DFT results

BaSrRu4P4 [Cmmm, No. 65]
functional: r2SCAN+SOC
density of states within about 0.4 eV of the Fermi level: 0.336 states/eV per atom

In5P2N2Sb [Cm, No. 8]
functional: r2SCAN+SOC
density of states within about 0.4 eV of the Fermi level: 0.096 states/eV per atom

Ti2Mo2Se5Te3 [P3m1], +1% biaxial strain in the (0001) plane
functional: SCAN
density of states within about 0.4 eV of the Fermi level: 0.299 states/eV per atom

Zn2Si [Fm-3m, No. 225]
functional: BEEF-vdW
remark: doubtful
density of states within about 0.4 eV of the Fermi level: 0.272 states/eV per atom

LaCuGa [Imm2]
functional: r2SCAN+SOC
density of states within about 0.4 eV of the Fermi level: 0.531 states/eV per atom

LaY2InN [P4/mmm, No. 123]
functional: PBEsol
density of states within about 0.4 eV of the Fermi level: 0.442 states/eV per atom
shear modulus (Hill average): 57.63 GPa
Young's modulus (Hill average): 141.2 GPa
highest zone-centre vibration of the computed cell: 378.8 cm⁻¹
Poisson's ratio (Hill average): 0.225
longitudinal speed of sound in a polycrystal: 5.041 km/s

NbNi2 [Fmmm]
functional: HSE06
density of states within about 0.4 eV of the Fermi level: 0.359 states/eV per atom

LaZnAs [Cmcm, No. 63]
functional: LDA
density of states within about 0.4 eV of the Fermi level: 0.415 states/eV per atom

GeSSe [Pmn21, No. 31]
functional: rev-vdW-DF2
density of states within about 0.4 eV of the Fermi level: 0.232 states/eV per atom
shear modulus (Hill average): 20.76 GPa
Young's modulus (Hill average): 52.78 GPa
Poisson's ratio (Hill average): 0.271

B6N5Sb [Pmm2, No. 25]
functional: SCAN
density of states within about 0.4 eV of the Fermi level: 0.103 states/eV per atom

Al5InAs6 [P-31m], -1% uniaxial strain along [1-100]
functional: LDA
density of states within about 0.4 eV of the Fermi level: 0.313 states/eV per atom
energy relative to the unstrained cell: 0.355 meV/atom
uniaxial stress, positive in tension: -0.709 GPa

ScCuAu3Sn [R3m]
functional: GAM
density of states within about 0.4 eV of the Fermi level: 0.664 states/eV per atom

HfTe3 (hafnium tritelluride) [P21/m, No. 11]
functional: rVV10
density of states within about 0.4 eV of the Fermi level: 0.360 states/eV per atom

Nb11Os [Immm, No. 71]
functional: vdW-DF3-opt1
density of states within about 0.4 eV of the Fermi level: 1.090 states/eV per atom

AuCu4InSn2 [Pmm2]
functional: HSE06
remark: doubtful: it relaxed to a cell whose proportions differ from the given one's by over 8%
density of states within about 0.4 eV of the Fermi level: 0.299 states/eV per atom
highest zone-centre vibration of the computed cell: 202.2 cm⁻¹

Pt4Pd6LiZn [I4/mmm]
functional: r2SCAN+rVV10
density of states within about 0.4 eV of the Fermi level: 1.059 states/eV per atom

Cd3SnSe4 [Pm-3m, No. 221]
functional: LAK
density of states within about 0.4 eV of the Fermi level: 0.138 states/eV per atom

HfNb4 [Fmmm, No. 69]
functional: r²SCAN
density of states within about 0.4 eV of the Fermi level: 1.336 states/eV per atom
highest zone-centre vibration of the computed cell: 218.8 cm⁻¹

ZrTa3Si2Ge2Te4 [Fmm2, No. 42]
functional: SOGGA11
density of states within about 0.4 eV of the Fermi level: 0.409 states/eV per atom

Lu6N3S2O [C2/m, No. 12]
functional: r2SCAN+rVV10
density of states within about 0.4 eV of the Fermi level: 0.240 states/eV per atom

SrRh2GeAs [Fmm2]
functional: LDA
density of states within about 0.4 eV of the Fermi level: 0.591 states/eV per atom

NbNi [P4/nmm, No. 129]
functional: HSE06
density of states within about 0.4 eV of the Fermi level: 0.511 states/eV per atom

GeP2 (germanium diphosphide) [Pa-3, No. 205]
functional: r²SCAN
density of states within about 0.4 eV of the Fermi level: 0.229 states/eV per atom

Pd3TeSe [R3, No. 146]
functional: TM
density of states within about 0.4 eV of the Fermi level: 0.370 states/eV per atom
energy of mixing from Pd3Te2 and Pd3Se2 in the R32 structure: -4.674 meV/atom

CoIrNi4Cu2 [I4/mmm, No. 139]
functional: PBEsol
density of states within about 0.4 eV of the Fermi level: 1.123 states/eV per atom
spin polarisation near the Fermi level: -23.57 %
shear modulus (Hill average): 103.6 GPa
Young's modulus (Hill average): 269.1 GPa
highest zone-centre vibration of the computed cell: 282.2 cm⁻¹
largest spin moment on one atom: 1.654 μB

CuSc2CrO6 [C2/m, No. 12]
functional: r²SCAN
density of states within about 0.4 eV of the Fermi level: 0.161 states/eV per atom
spin polarisation near the Fermi level: 99.57 %
highest zone-centre vibration of the computed cell: 683.4 cm⁻¹
largest spin moment on one atom: 1.824 μB

Ta3Ru [P4/mmm, No. 123]
functional: r²SCAN
density of states within about 0.4 eV of the Fermi level: 0.493 states/eV per atom

HfScCo [Ima2, No. 46]
functional: HSE12s
density of states within about 0.4 eV of the Fermi level: 0.842 states/eV per atom
highest zone-centre vibration of the computed cell: 255.0 cm⁻¹

Ir8CoRu [P4/m, No. 83]
functional: HSE06
density of states within about 0.4 eV of the Fermi level: 0.747 states/eV per atom
highest zone-centre vibration of the computed cell: 226.7 cm⁻¹
energy of mixing from Ir4Co and Ir4Ru in the I4/m structure: 141.7 meV/atom

Mn10PbSi [C2/m, No. 12]
functional: BLYP
density of states within about 0.4 eV of the Fermi level: 1.204 states/eV per atom
spin polarisation near the Fermi level: -19.20 %
largest spin moment on one atom: 3.430 μB

Ir4Ni2AlIn5 [I4/mmm, No. 139]
functional: HSE06
density of states within about 0.4 eV of the Fermi level: 0.205 states/eV per atom

HfTiIr6 [Fm-3m, No. 225]
functional: HSE12s
density of states within about 0.4 eV of the Fermi level: 0.528 states/eV per atom
shear modulus (Hill average): 207.3 GPa
Young's modulus (Hill average): 513.6 GPa
highest zone-centre vibration of the computed cell: 225.2 cm⁻¹
energy of mixing from TiIr3 and HfIr3 in the Pm-3m structure: 20.12 meV/atom
Poisson's ratio (Hill average): 0.239